Cl3NPr4S3 [P6_3mc], (10-10) surface plane, top layer S, then 2 Cl, from the bulk band edges
functional: hybrid DFT (HSE06)
remark: 4f levels left out
E_vac − E_VBM: 6.5 eV

AsB2P [I-42d], (101) surface plane, top layer a half-occupied layer of B, then As, from the bulk band edges
functional: DFT (r2SCAN)
E_vac − E_VBM: 5.2 eV

AgCr5S8 [P2_1/m], (001) surface plane, top layer Ag, then 2 S, from the bulk band edges
functional: hybrid DFT (HSE06)
E_vac − E_VBM: 5.0 eV

monoclinic AlNbO4 [C2/m], (001) surface, ending in 2 O over Al, from the bulk band edges
functional: hybrid DFT (HSE06)
E_vac − E_VBM: 8.3 eV

AlH6La [R-3m], (10-10) surface plane, top layer H, then 2 H and LaAl, from the bulk band edges
functional: hybrid DFT (HSE06)
E_vac − E_VBM: 6.4 eV

As4GeS8 [F-43m], (100) surface plane, top layer As2S4, then Ge, from the bulk band edges
functional: DFT (r2SCAN)
E_vac − E_VBM: 5.5 eV

Rb3BP2 [C2/c], (110) surface, ending in RbP over Rb, from the bulk band edges
functional: r2SCAN+rVV10
E_vac − E_VBM: 3.0 eV

Zn4P6N12Te [I-43m], (110) surface, ending in half a plane of P over 2 N, from the bulk band edges
functional: DFT (r2SCAN)
E_vac − E_VBM: 7.2 eV

BaRbS4Ta [Pnma], (001) surface plane, top layer Ba, then 2 S, from the bulk band edges
functional: hybrid DFT (HSE06)
E_vac − E_VBM: 5.3 eV

AgCdCuGeSe4 [I-4], (103) surface plane, top layer Ag, then Se, from the bulk band edges
functional: hybrid DFT (HSE06)
E_vac − E_VBM: 5.6 eV

CCsN3O6 [P2_1/c], (001) surface plane, top layer O (out of NO), then N (out of NO), O, NO, O, CsC, O, N, 2 O, N, O, CsC, O, NO, O, NO, NO and O, from the bulk band edges
functional: DFT (r2SCAN)
E_vac − E_VBM: 7.0 eV

MnO6Sc2Sn [R3], (01-12) surface plane, top layer 2 O, then Mn, from the bulk band edges
functional: hybrid DFT (HSE06)
E_vac − E_VBM: 5.8 eV

BaGe4O9 [P321], (10-10) surface plane, top layer GeO2, then GeO2, from the bulk band edges
functional: hybrid DFT (HSE06)
E_vac − E_VBM: 9.4 eV

Ba2MoO5 [P1], (011) surface plane, top layer O (out of BaO), then O, MoO, Ba (out of BaO) and O, from the bulk band edges
functional: hybrid DFT (HSE06)
E_vac − E_VBM: 5.9 eV

Au3La3Sb4 [I-43d], (110) surface plane, top layer a half-occupied layer of Sb, then LaAu, from the bulk band edges
functional: hybrid DFT (HSE06)
E_vac − E_VBM: 4.9 eV

orthorhombic perovskite O3SrZr [Pnma], (100) surface plane, top layer 2 O, then SrO, from the bulk band edges
functional: DFT (r2SCAN)
E_vac − E_VBM: 6.5 eV

GeO4V [Cmmm], (100) surface plane, top layer O, then GeVO2, from the bulk band edges
functional: r2SCAN+U
E_vac − E_VBM: 6.8 eV

AsBaKO4 [Pnma], (100) surface plane, top layer K, then O, 2 O, As and BaO, from the bulk band edges
functional: DFT (r2SCAN)
E_vac − E_VBM: 6.3 eV

Ba6Ni5O15 [R32], (11-20) surface plane, top layer 2 Ba, then BaO2, from the bulk band edges
functional: hybrid DFT (HSE06)
E_vac − E_VBM: 3.8 eV

Ag5BiO4 [P2_1/c], (10-1) surface plane, top layer a half-occupied layer of Ag, then O, O, Ag2Bi, Ag2O4, Ag2Bi, O, O, 4 Ag and O, from the bulk band edges
functional: hybrid DFT (HSE06)
E_vac − E_VBM: 5.6 eV

AgGaMg2S4 [I-42m], (001) surface plane, top layer a half-occupied layer of Mg, then 2 S, from the bulk band edges
functional: hybrid DFT (HSE06)
E_vac − E_VBM: 7.9 eV

ordered Hg0.5Zn0.5S [Cm], (30-1) surface plane, top layer Hg2Zn2S3, then S, from the bulk band edges
functional: DFT (r2SCAN)
E_vac − E_VBM: 6.0 eV

C7H7NO5U [P-1], (01-1) surface plane, top layer H (out of CH), then H, C, a half-occupied layer of C, H, C, O, C (out of CH) and HN, from the bulk band edges
functional: r2SCAN+rVV10
E_vac − E_VBM: 6.2 eV

AsO4Tl3 [P6_3], (13-40) surface plane, top layer a half-occupied layer of Tl2O2, then 2 Tl, AsO3, a half-occupied layer of Tl2O2 and 2 Tl, from the bulk band edges
functional: hybrid DFT (HSE06)
E_vac − E_VBM: 5.8 eV

Cu3SeTaTe3 [R3m], (10-11) surface plane, top layer a half-occupied layer of Cu, then 2 Te, from the bulk band edges
functional: r2SCAN+rVV10
E_vac − E_VBM: 4.3 eV

trirutile-type MgO6Ta2, (110) surface plane, top layer 2 O, then O, from the bulk band edges
functional: DFT (r2SCAN)
E_vac − E_VBM: 7.8 eV

Ba6Hf5S16 [I4/mmm], (001) surface plane, top layer S, then Ba, from the bulk band edges
functional: hybrid DFT (HSE06)
E_vac − E_VBM: 4.6 eV

Bi2S6SnSr [R3], (10-11) surface plane, top layer a half-occupied layer of S, then Sn, from the bulk band edges
functional: hybrid DFT (HSE06)
E_vac − E_VBM: 6.3 eV

Gd2O15W4 [P-1], (010) surface plane, top layer O, then O and W, from the bulk band edges
functional: DFT (r2SCAN)
E_vac − E_VBM: 8.0 eV

inverse spinel Al2NiO4 [P4_122], (110) surface plane, top layer a half-occupied layer of Al, then Ni2Al2O6, from the bulk band edges
functional: hybrid DFT (HSE06)
E_vac − E_VBM: 6.5 eV

Al2TeO6 [P42/mnm], (101) surface, ending in O over Al, O, O and Te, from the bulk band edges
functional: hybrid DFT (HSE06)
E_vac − E_VBM: 8.2 eV

NaY(PO4)F [C2/m], (001) surface, ending in half a plane of Na2O2 over PO, from the bulk band edges
functional: hybrid DFT (HSE06)
E_vac − E_VBM: 7.8 eV